Simulation summary

compound & symmetry & case & method & remark & result \\
\hline
Co3PtN & P-4m2 & - & PBEsol+DMFT & not the ground state & largest local d moment surviving at long times in the paramagnet 0.790 Bohr magnetons; max. d-shell μ$_{inst}$ 1.612 Bohr magnetons; quasiparticle mass renormalization 2.227 \\
monoclinic Ni$_8$Co$_2$Rh & #12 & - & PBEsol+DMFT & - & largest local d moment surviving at long times in the paramagnet 1.186 Bohr magnetons; max. d-shell μ$_{inst}$ 1.728 Bohr magnetons; quasiparticle mass renormalization 2.372 \\
tetragonal MnZrGe & #139 & +2.25% uniaxial strain along [001], other dimensions held & PBEsol+DMFT & - & largest local d moment surviving at long times in the paramagnet 2.241 Bohr magnetons; max. d-shell μ$_{inst}$ 2.834 Bohr magnetons \\
tetragonal Pt$_7$CoSi$_2$ & #139 & - & PBEsol+DMFT & - & largest local d moment surviving at long times in the paramagnet 1.802 Bohr magnetons; max. d-shell μ$_{inst}$ 1.980 Bohr magnetons \\
rhombohedral FeTiO$_3$ & #167 & - & PBEsol+DMFT & not the ground state & largest local d moment surviving at long times in the paramagnet 3.781 Bohr magnetons; max. d-shell μ$_{inst}$ 3.820 Bohr magnetons \\
HfTiRhAu3 & P4mm & - & PBEsol+DMFT & - & largest local d moment surviving at long times in the paramagnet 0.341 Bohr magnetons; max. d-shell μ$_{inst}$ 1.636 Bohr magnetons; quasiparticle mass renormalization 1.200 \\
tetragonal Ni$_9$Hf$_2$Mg & #123 & +2.4% biaxial strain in the (001) plane & PBEsol+DMFT & - & largest local d moment surviving at long times in the paramagnet 0.331 Bohr magnetons; max. d-shell μ$_{inst}$ 1.016 Bohr magnetons; quasiparticle mass renormalization 1.678 \\
Co7Al & Fm-3m & - & PBEsol+DMFT & - & largest local d moment surviving at long times in the paramagnet 0.717 Bohr magnetons; max. d-shell μ$_{inst}$ 1.641 Bohr magnetons; quasiparticle mass renormalization 2.073 \\
tetragonal Pt$_7$Mn & #139 & on the lattice of TiPt7 & PBEsol+DMFT & - & largest local d moment surviving at long times in the paramagnet 4.024 Bohr magnetons; max. d-shell μ$_{inst}$ 4.121 Bohr magnetons \\
Rh & - & - & PBEsol+DMFT & - & largest local d moment surviving at long times in the paramagnet 0.120 Bohr magnetons; max. d-shell μ$_{inst}$ 1.322 Bohr magnetons; quasiparticle mass renormalization 1.221 \\
Ba2CoCuN2 & Pmmm & - & PBEsol+DMFT & - & largest local d moment surviving at long times in the paramagnet 1.678 Bohr magnetons; max. d-shell μ$_{inst}$ 1.970 Bohr magnetons \\
hexagonal VSe$_2$ & #186 & - & PBEsol+DMFT & - & largest local d moment surviving at long times in the paramagnet 0.593 Bohr magnetons; max. d-shell μ$_{inst}$ 1.880 Bohr magnetons; quasiparticle mass renormalization 1.603 \\
trigonal MoSe$_2$ & #164 & on the lattice of NbSe2 & PBEsol+DMFT & - & largest local d moment surviving at long times in the paramagnet 0.212 Bohr magnetons; max. d-shell μ$_{inst}$ 1.854 Bohr magnetons; quasiparticle mass renormalization 1.163 \\
tetragonal InFe$_2$Hf$_2$ & #127 & - & PBEsol+DMFT & - & largest local d moment surviving at long times in the paramagnet 0.817 Bohr magnetons; max. d-shell μ$_{inst}$ 1.880 Bohr magnetons; quasiparticle mass renormalization 1.974 \\
monoclinic VBr$_3$ & #12 & - & PBEsol+DMFT & - & largest local d moment surviving at long times in the paramagnet 2.068 Bohr magnetons; max. d-shell μ$_{inst}$ 2.323 Bohr magnetons \\
RhPdO2 & R-3m & -2.4% uniaxial strain along [0001], other dimensions held & PBEsol+DMFT & - & largest local d moment surviving at long times in the paramagnet 0.068 Bohr magnetons; max. d-shell μ$_{inst}$ 1.034 Bohr magnetons; quasiparticle mass renormalization 1.234 \\
hexagonal Ti$_4$GeC$_2$P & #187 & - & PBEsol+DMFT & - & largest local d moment surviving at long times in the paramagnet 0.068 Bohr magnetons; max. d-shell μ$_{inst}$ 1.558 Bohr magnetons; quasiparticle mass renormalization 1.105 \\
TaCo3 & P63/mmc & - & PBEsol+DMFT & - & largest local d moment surviving at long times in the paramagnet 0.215 Bohr magnetons; max. d-shell μ$_{inst}$ 1.445 Bohr magnetons; quasiparticle mass renormalization 1.488 \\
trigonal W$_3$VS$_7$Te & #156 & - & PBEsol+DMFT & - & largest local d moment surviving at long times in the paramagnet 0.519 Bohr magnetons; max. d-shell μ$_{inst}$ 1.825 Bohr magnetons; quasiparticle mass renormalization 1.468 \\
monoclinic Sn$_3$TiSSe$_7$ & #6 & - & PBEsol+DMFT & - & largest local d moment surviving at long times in the paramagnet 0.030 Bohr magnetons; max. d-shell μ$_{inst}$ 1.434 Bohr magnetons; quasiparticle mass renormalization 1.014 \\
WVSSe2Te & P3m1 & - & PBEsol+DMFT & - & largest local d moment surviving at long times in the paramagnet 0.608 Bohr magnetons; max. d-shell μ$_{inst}$ 1.882 Bohr magnetons; quasiparticle mass renormalization 1.538 \\
trigonal Nb$_2$C & #164 & +2% biaxial strain in the (11-20) plane & PBEsol+DMFT & - & largest local d moment surviving at long times in the paramagnet 0.023 Bohr magnetons; max. d-shell μ$_{inst}$ 1.684 Bohr magnetons; quasiparticle mass renormalization 1.085 \\
trigonal Re$_2$TiS$_4$Se$_2$ & #156 & at 4 GPa & PBEsol+DMFT & - & largest local d moment surviving at long times in the paramagnet 0.106 Bohr magnetons; max. d-shell μ$_{inst}$ 1.511 Bohr magnetons; quasiparticle mass renormalization 1.020 \\
TiTaCo3Cu & R3m & - & PBEsol+DMFT & - & largest local d moment surviving at long times in the paramagnet 0.242 Bohr magnetons; max. d-shell μ$_{inst}$ 1.629 Bohr magnetons; quasiparticle mass renormalization 1.378 \\
CsScMnI6 & P312 & +3% biaxial strain in the (0001) plane & PBEsol+DMFT & - & largest local d moment surviving at long times in the paramagnet 4.855 Bohr magnetons; max. d-shell μ$_{inst}$ 4.870 Bohr magnetons \\
B20 RuSi & - & +0.8% uniaxial strain along [110] & PBEsol+DMFT & - & largest local d moment surviving at long times in the paramagnet 0.055 Bohr magnetons; max. d-shell μ$_{inst}$ 1.420 Bohr magnetons \\
rhombohedral In$_2$CoFe$_4$ & #166 & +1.5% uniaxial strain along [0001], other dimensions held & PBEsol+DMFT & - & largest local d moment surviving at long times in the paramagnet 2.184 Bohr magnetons; max. d-shell μ$_{inst}$ 2.534 Bohr magnetons \\
Fe2Rh3Pt2 & C2/m & on the lattice of Ir2Rh3Pt2 & PBEsol+DMFT & - & largest local d moment surviving at long times in the paramagnet 2.746 Bohr magnetons; max. d-shell μ$_{inst}$ 2.946 Bohr magnetons \\
mawsonite SnFe$_2$Cu$_6$S$_8$ & - & +3% biaxial strain in the (001) plane, other dimensions held & PBEsol+DMFT & not the ground state & largest local d moment surviving at long times in the paramagnet 2.890 Bohr magnetons; max. d-shell μ$_{inst}$ 3.047 Bohr magnetons \\
triclinic IrCoSb$_2$O$_8$ & #2 & -0.75% biaxial strain in the (010) plane & PBEsol+DMFT & - & largest local d moment surviving at long times in the paramagnet 0.161 Bohr magnetons; max. d-shell μ$_{inst}$ 1.250 Bohr magnetons; quasiparticle mass renormalization 1.076 \\
orthorhombic Ni$_4$PtCoW$_6$ & #38 & - & PBEsol+DMFT & - & largest local d moment surviving at long times in the paramagnet 0.229 Bohr magnetons; max. d-shell μ$_{inst}$ 1.478 Bohr magnetons; quasiparticle mass renormalization 1.212 \\
orthorhombic Ni$_6$CoFe & #63 & +1% biaxial strain in the (010) plane & PBEsol+DMFT & - & largest local d moment surviving at long times in the paramagnet 2.559 Bohr magnetons; max. d-shell μ$_{inst}$ 2.773 Bohr magnetons \\